With r²SCAN, we obtain for KBiHf2O6 [Amm2] (at 5 GPa) a cell volume per atom of 14 Å^3/atom.